Relaxed structures from a DFT study of HCO adsorbed on Ru(0001) precovered with 2.9 tmm per nm²

They can include metastable forms and reference structures, such as a clean host or a free molecule. Learned potentials proposed many of the starting structures, and made any amorphous part.

A slab (C13H19ORu64), relaxed in rev-vdW-DF2 with the first 32 atoms held:
97
Lattice="10.8425 0 0 -5.4212 9.3898 0 0 0 22.5" pbc="T T F"
Ru 0 1.565 6
Ru 2.711 1.565 6
Ru 5.421 1.565 6
Ru 8.132 1.565 6
Ru -1.355 3.912 6
Ru 1.355 3.912 6
Ru 4.066 3.912 6
Ru 6.777 3.912 6
Ru -2.711 6.26 6
Ru 0 6.26 6
Ru 2.711 6.26 6
Ru 5.421 6.26 6
Ru -4.066 8.607 6
Ru -1.355 8.607 6
Ru 1.355 8.607 6
Ru 4.066 8.607 6
Ru 1.355 0.783 8.138
Ru 4.066 0.783 8.138
Ru 6.777 0.783 8.138
Ru 9.487 0.783 8.138
Ru 0 3.13 8.138
Ru 2.711 3.13 8.138
Ru 5.421 3.13 8.138
Ru 8.132 3.13 8.138
Ru -1.355 5.477 8.138
Ru 1.355 5.477 8.138
Ru 4.066 5.477 8.138
Ru 6.777 5.477 8.138
Ru -2.711 7.825 8.138
Ru 0 7.825 8.138
Ru 2.711 7.825 8.138
Ru 5.421 7.825 8.138
Ru -2.707 6.261 10.241
Ru 0.001 1.569 10.276
Ru 2.719 1.561 10.268
Ru 5.428 1.563 10.258
Ru 8.15 1.56 10.252
Ru -1.352 3.915 10.264
Ru 1.346 3.923 10.264
Ru 4.085 3.919 10.251
Ru 6.793 3.912 10.273
Ru 0.017 6.249 10.262
Ru 2.717 6.259 10.263
Ru 5.434 6.264 10.256
Ru -4.053 8.597 10.276
Ru -1.345 8.594 10.28
Ru 1.362 8.586 10.256
Ru 4.073 8.593 10.27
Ru 1.341 0.804 12.325
Ru 4.056 0.76 12.294
Ru 6.789 0.84 12.338
Ru 9.49 0.756 12.297
Ru 2.79 3.117 12.329
Ru 5.429 3.138 12.289
Ru 4.067 5.506 12.289
Ru 8.152 3.108 12.35
Ru 1.44 5.427 12.428
Ru 6.76 5.448 12.351
Ru -1.363 5.455 12.37
Ru -2.69 7.789 12.365
Ru 5.416 7.821 12.357
Ru -0.007 7.88 12.4
Ru 2.724 7.85 12.372
Ru 0.03 3.048 12.454
H 0.04 6.272 13.284
C -1.364 3.933 13.772
C 0.963 2.325 14.3
H 1.381 1.271 14.372
C 3.414 2.803 14.438
C 2.071 3.303 14.427
C 6.833 1.242 14.51
C 1.802 4.748 14.525
C 6.564 5.473 14.507
C 6.712 6.912 14.496
C -2.825 7.533 14.515
C 5.526 7.734 14.51
C 2.562 8.408 14.471
C 0.057 8.514 14.49
C 1.34 9.203 14.476
H 3.549 1.753 14.731
H 7.771 1.692 14.848
H 4.208 3.464 14.802
H 5.575 5.135 14.844
H 3.432 8.98 14.819
H -0.78 9.162 14.783
H 5.944 1.778 14.857
H 7.385 4.902 14.948
H -2.02 6.884 14.877
H 4.641 7.224 14.899
H 5.654 8.738 14.932
H 0.159 2.386 15.045
O -1.492 3.952 14.979
H 0.863 4.994 15.038
H 2.648 5.303 14.958
H 2.476 7.447 14.996
H -2.808 8.528 14.976
H 0.047 7.585 15.075

A slab (C13H19ORu64), relaxed in rev-vdW-DF2 with the first 32 atoms held:
97
Lattice="10.8425 0 0 -5.4212 9.3898 0 0 0 22.5" pbc="T T F"
Ru 0 1.565 6
Ru 2.711 1.565 6
Ru 5.421 1.565 6
Ru 8.132 1.565 6
Ru -1.355 3.912 6
Ru 1.355 3.912 6
Ru 4.066 3.912 6
Ru 6.777 3.912 6
Ru -2.711 6.26 6
Ru 0 6.26 6
Ru 2.711 6.26 6
Ru 5.421 6.26 6
Ru -4.066 8.607 6
Ru -1.355 8.607 6
Ru 1.355 8.607 6
Ru 4.066 8.607 6
Ru 1.355 0.783 8.138
Ru 4.066 0.783 8.138
Ru 6.777 0.783 8.138
Ru 9.487 0.783 8.138
Ru 0 3.13 8.138
Ru 2.711 3.13 8.138
Ru 5.421 3.13 8.138
Ru 8.132 3.13 8.138
Ru -1.355 5.477 8.138
Ru 1.355 5.477 8.138
Ru 4.066 5.477 8.138
Ru 6.777 5.477 8.138
Ru -2.711 7.825 8.138
Ru 0 7.825 8.138
Ru 2.711 7.825 8.138
Ru 5.421 7.825 8.138
Ru -2.707 6.262 10.241
Ru 0.001 1.57 10.277
Ru 2.719 1.562 10.268
Ru 5.427 1.564 10.258
Ru 8.15 1.56 10.251
Ru -1.352 3.916 10.264
Ru 1.346 3.923 10.265
Ru 4.085 3.92 10.251
Ru 6.792 3.913 10.272
Ru 0.017 6.25 10.262
Ru 2.717 6.259 10.262
Ru 5.434 6.264 10.256
Ru -4.053 8.598 10.276
Ru -1.346 8.595 10.28
Ru 1.362 8.586 10.256
Ru 4.073 8.593 10.27
Ru 1.341 0.805 12.325
Ru 4.056 0.761 12.294
Ru 6.787 0.842 12.338
Ru 9.489 0.756 12.297
Ru 2.79 3.118 12.329
Ru 5.429 3.139 12.289
Ru 4.067 5.507 12.289
Ru 8.152 3.109 12.35
Ru 1.44 5.429 12.428
Ru 6.76 5.45 12.351
Ru -1.364 5.456 12.37
Ru -2.69 7.79 12.365
Ru 5.416 7.823 12.357
Ru -0.007 7.881 12.401
Ru 2.724 7.852 12.371
Ru 0.029 3.05 12.454
H 0.037 6.272 13.284
C -1.369 3.936 13.772
C 0.959 2.329 14.301
H 1.378 1.276 14.372
C 3.409 2.809 14.44
C 2.066 3.309 14.428
C 6.822 1.252 14.508
C 1.796 4.753 14.527
C 6.564 5.479 14.507
C 6.712 6.917 14.497
C -2.824 7.537 14.516
C 5.527 7.74 14.51
C 2.569 8.426 14.467
C 0.062 8.514 14.49
C 1.34 9.212 14.474
H 3.545 1.76 14.734
H 7.757 1.709 14.846
H 4.203 3.471 14.804
H 5.574 5.141 14.845
H 3.435 9.006 14.809
H -0.778 9.157 14.785
H 5.929 1.781 14.853
H 7.384 4.907 14.948
H -2.019 6.889 14.878
H 4.642 7.232 14.9
H 5.655 8.745 14.931
H 0.156 2.39 15.046
O -1.494 3.954 14.98
H 0.856 4.996 15.039
H 2.64 5.309 14.962
H 2.491 7.467 14.997
H -2.807 8.534 14.975
H 0.06 7.586 15.075

A slab (C13H19ORu64), relaxed in rev-vdW-DF2 with the first 32 atoms held:
97
Lattice="10.8425 0 0 -5.4212 9.3898 0 0 0 22.5" pbc="T T F"
Ru 0 1.565 6
Ru 2.711 1.565 6
Ru 5.421 1.565 6
Ru 8.132 1.565 6
Ru -1.355 3.912 6
Ru 1.355 3.912 6
Ru 4.066 3.912 6
Ru 6.777 3.912 6
Ru -2.711 6.26 6
Ru 0 6.26 6
Ru 2.711 6.26 6
Ru 5.421 6.26 6
Ru -4.066 8.607 6
Ru -1.355 8.607 6
Ru 1.355 8.607 6
Ru 4.066 8.607 6
Ru 1.355 0.783 8.138
Ru 4.066 0.783 8.138
Ru 6.777 0.783 8.138
Ru 9.487 0.783 8.138
Ru 0 3.13 8.138
Ru 2.711 3.13 8.138
Ru 5.421 3.13 8.138
Ru 8.132 3.13 8.138
Ru -1.355 5.477 8.138
Ru 1.355 5.477 8.138
Ru 4.066 5.477 8.138
Ru 6.777 5.477 8.138
Ru -2.711 7.825 8.138
Ru 0 7.825 8.138
Ru 2.711 7.825 8.138
Ru 5.421 7.825 8.138
Ru -0.001 6.257 10.247
Ru 4.058 8.612 10.25
Ru 0.011 1.558 10.264
Ru 2.701 1.563 10.274
Ru 5.425 1.568 10.259
Ru 8.128 1.573 10.257
Ru -1.352 3.894 10.268
Ru 1.358 3.896 10.253
Ru 4.07 3.901 10.283
Ru 6.774 3.898 10.279
Ru -2.7 6.272 10.291
Ru 2.712 6.258 10.258
Ru 5.425 6.25 10.259
Ru -4.04 8.611 10.258
Ru -1.352 8.6 10.254
Ru 1.356 8.603 10.259
Ru 4.036 0.773 12.327
Ru 6.798 0.753 12.348
Ru 9.491 0.806 12.288
Ru -1.346 5.454 12.298
Ru 1.365 5.525 12.344
Ru 4.076 5.468 12.292
Ru 6.792 5.481 12.328
Ru -0.023 7.82 12.342
Ru 2.697 7.832 12.295
Ru 5.354 7.796 12.312
Ru 1.295 0.74 12.383
Ru -0.001 3.145 12.366
Ru 2.705 3.143 12.372
Ru 5.407 3.107 12.373
Ru 8.148 3.126 12.356
Ru -2.726 7.723 12.492
C -1.189 8.245 13.976
O 4.009 0.113 14.298
C -3.725 7.038 14.31
H 6.724 5.975 14.372
C 4.654 7.46 14.397
C 5.989 7.993 14.403
C 0.815 0.053 14.463
C 6.973 0.794 14.502
C 6.848 2.236 14.493
C 5.559 2.881 14.524
C 8.046 3.034 14.505
C 2.613 3.452 14.516
C 0.116 3.563 14.487
C 1.399 4.233 14.492
C 1.439 5.672 14.515
H 4.548 6.406 14.694
H -0.699 4.214 14.823
H 3.834 8.097 14.752
H 6.135 0.245 14.934
H 1.767 0.333 14.938
H 7.951 0.439 14.854
H -0.033 0.606 14.893
H 4.746 2.248 14.882
H 8.915 2.504 14.898
H 3.479 4.006 14.883
H 7.939 4.042 14.927
H 2.365 6.123 14.882
H 0.544 6.165 14.906
H -1.083 7.576 14.862
H 2.528 2.454 14.963
H 0.112 2.596 15.001
H 5.572 3.881 14.975
H -2.974 7.105 15.111

A slab (C13H19ORu64), relaxed in rev-vdW-DF2 with the first 32 atoms held:
97
Lattice="10.8425 0 0 -5.4212 9.3898 0 0 0 22.5" pbc="T T F"
Ru 0 1.565 6
Ru 2.711 1.565 6
Ru 5.421 1.565 6
Ru 8.132 1.565 6
Ru -1.355 3.912 6
Ru 1.355 3.912 6
Ru 4.066 3.912 6
Ru 6.777 3.912 6
Ru -2.711 6.26 6
Ru 0 6.26 6
Ru 2.711 6.26 6
Ru 5.421 6.26 6
Ru -4.066 8.607 6
Ru -1.355 8.607 6
Ru 1.355 8.607 6
Ru 4.066 8.607 6
Ru 1.355 0.783 8.138
Ru 4.066 0.783 8.138
Ru 6.777 0.783 8.138
Ru 9.487 0.783 8.138
Ru 0 3.13 8.138
Ru 2.711 3.13 8.138
Ru 5.421 3.13 8.138
Ru 8.132 3.13 8.138
Ru -1.355 5.477 8.138
Ru 1.355 5.477 8.138
Ru 4.066 5.477 8.138
Ru 6.777 5.477 8.138
Ru -2.711 7.825 8.138
Ru 0 7.825 8.138
Ru 2.711 7.825 8.138
Ru 5.421 7.825 8.138
Ru -2.707 6.237 10.239
Ru -0.003 1.573 10.282
Ru 2.704 1.57 10.251
Ru 5.431 1.571 10.274
Ru 8.132 1.572 10.271
Ru -1.357 3.908 10.264
Ru 1.35 3.912 10.257
Ru 4.08 3.913 10.274
Ru 6.782 3.918 10.269
Ru -0.005 6.248 10.265
Ru 5.437 6.249 10.258
Ru 2.724 6.255 10.262
Ru -4.063 8.609 10.25
Ru -1.348 8.601 10.259
Ru 1.356 8.606 10.271
Ru 4.075 8.609 10.268
Ru 1.397 0.807 12.318
Ru 9.485 0.779 12.306
Ru 2.723 3.161 12.294
Ru 1.385 5.497 12.336
Ru 0.021 7.816 12.3
Ru 2.701 7.83 12.288
Ru -2.691 7.851 12.316
Ru 6.773 0.726 12.354
Ru 4.044 0.82 12.358
Ru 0.015 3.122 12.36
Ru 5.405 3.109 12.367
Ru 8.12 3.099 12.379
Ru -1.358 5.48 12.372
Ru 4.08 5.525 12.357
Ru 6.805 5.545 12.389
Ru 5.431 7.884 12.351
C -2.183 8.901 13.952
O 2.649 0.692 14.151
C 6.642 0.468 14.521
C 6.618 1.904 14.487
C 7.892 2.607 14.479
C 5.381 2.668 14.499
C 0.244 3.256 14.505
C 0.13 4.703 14.489
C -1.118 5.431 14.517
C 1.345 5.466 14.482
C 4.186 6.048 14.457
C 6.687 6.038 14.514
C 5.439 6.78 14.485
C 5.399 8.214 14.519
H 8.708 1.955 14.818
H 4.494 2.114 14.833
H 1.236 2.895 14.816
H 3.347 6.676 14.778
H -1.582 8.562 14.825
H 7.559 0.015 14.916
H 2.206 4.919 14.864
H -1.013 6.454 14.902
H 1.262 6.484 14.885
H -3.303 6.625 14.859
H -4.561 8.745 14.873
H 4.455 8.656 14.861
H 0.312 9.351 14.856
H -0.554 2.711 15.006
H 7.88 3.548 15.035
H 5.461 3.637 14.998
H -1.964 4.915 14.959
H 4.196 5.093 14.996
H 6.616 5.073 15.027

A slab (C12H18Ru64), relaxed in rev-vdW-DF2 with the first 32 atoms held:
94
Lattice="10.8425 0 0 -5.4212 9.3898 0 0 0 22.5" pbc="T T F"
Ru 0 1.565 6
Ru 2.711 1.565 6
Ru 5.421 1.565 6
Ru 8.132 1.565 6
Ru -1.355 3.912 6
Ru 1.355 3.912 6
Ru 4.066 3.912 6
Ru 6.777 3.912 6
Ru -2.711 6.26 6
Ru 0 6.26 6
Ru 2.711 6.26 6
Ru 5.421 6.26 6
Ru -4.066 8.607 6
Ru -1.355 8.607 6
Ru 1.355 8.607 6
Ru 4.066 8.607 6
Ru 1.355 0.783 8.138
Ru 4.066 0.783 8.138
Ru 6.777 0.783 8.138
Ru 9.487 0.783 8.138
Ru 0 3.13 8.138
Ru 2.711 3.13 8.138
Ru 5.421 3.13 8.138
Ru 8.132 3.13 8.138
Ru -1.355 5.477 8.138
Ru 1.355 5.477 8.138
Ru 4.066 5.477 8.138
Ru 6.777 5.477 8.138
Ru -2.711 7.825 8.138
Ru 0 7.825 8.138
Ru 2.711 7.825 8.138
Ru 5.421 7.825 8.138
Ru 0.007 1.566 10.255
Ru 2.71 1.572 10.262
Ru 5.427 1.567 10.258
Ru 8.13 1.569 10.258
Ru -1.347 3.905 10.278
Ru 1.36 3.892 10.252
Ru 4.065 3.907 10.277
Ru 6.782 3.906 10.261
Ru -2.708 6.264 10.284
Ru -0.005 6.269 10.256
Ru 2.727 6.269 10.25
Ru 5.433 6.265 10.279
Ru -4.06 8.612 10.258
Ru -1.353 8.602 10.279
Ru 1.36 8.609 10.274
Ru 4.074 8.605 10.278
Ru 4.056 0.797 12.3
Ru 9.498 0.796 12.298
Ru -1.375 5.451 12.324
Ru 4.101 5.472 12.306
Ru 6.777 5.47 12.306
Ru 1.366 5.556 12.318
Ru -0.018 7.833 12.308
Ru 2.732 7.836 12.304
Ru 6.771 0.741 12.357
Ru 1.355 0.807 12.376
Ru 5.406 3.123 12.363
Ru 8.139 3.115 12.366
Ru -0.011 3.188 12.358
Ru 2.713 3.191 12.372
Ru -2.705 7.821 12.378
Ru 5.417 7.825 12.38
C 0.012 4.179 14.325
C 2.547 4.046 14.403
C 1.318 4.851 14.404
C 1.383 6.285 14.426
C 1.358 0.594 14.532
C 6.735 0.739 14.523
C 6.748 2.186 14.508
C 5.505 2.929 14.516
C 8.008 2.902 14.513
C -4.076 8.528 14.526
H -0.827 4.86 14.59
C -2.82 7.801 14.551
C 5.501 7.817 14.552
H 3.426 4.623 14.737
H 0.481 6.831 14.736
H 2.32 6.75 14.762
H 5.814 0.28 14.904
H 7.641 0.263 14.919
H 2.277 1.03 14.946
H 8.856 2.315 14.889
H 4.64 2.372 14.894
H -0.082 3.259 14.925
H 5.576 3.936 14.95
H -2.883 6.775 14.934
H 5.549 6.794 14.943
H 0.457 1.056 14.954
H 2.479 3.104 14.969
H 7.964 3.904 14.959
H -1.974 8.355 14.974
H 4.66 8.386 14.966
